Calculated properties

r²SCAN+rVV10 gives a surface Ru atom (bonded to H, 6 Al and 4 Ru, and to C and N of the adsorbate; 0.2 Å above the adsorbate-free surface's top heavy atom) beside reacted Ta(NMe2)5 (split into C8H24N4Ta (on Al and Ru), C2H5N (on Al and Ru) and H (on Ru)) on bare, unpassivated (110) RuAl (coverage 1.00 × 10¹⁴ cm⁻²) (remark: other products may be lower) a Ru–H bond length of 1.66 angstrom, a shortest Ru–Al bond length of 2.54 angstrom, a maximum bond distance r_max(Ru–Al) of 2.71 angstrom, a smallest bonded Ru–Ru distance of 2.95 angstrom, a maximum bond distance r_max(Ru–Ru) of 3.14 angstrom and a surface–adsorbate Ru–C bond length of 2.12 angstrom.
r²SCAN+rVV10 gives a surface Ru atom (bonded to 2 H and 9 Ru, and to 2 C of the adsorbate; 0.2 Å above the adsorbate-free surface's top heavy atom) beside reacted C2H2 (turned into C2H3 (with H from the slab, on Ru)) on Ru(0001), with a full layer of H in fcc hollows (coverage 0.99 per nm²) (remark: other products may be lower) a Ru–H bond length of 1.83 angstrom, a smallest bonded Ru–Ru distance of 2.66 angstrom, a maximum bond distance r_max(Ru–Ru) of 2.75 angstrom, a shortest Ru(surface)–C(adsorbate) bond length of 2.17 angstrom and a largest Ru(surface)–C(adsorbate) bond distance of 2.30 angstrom.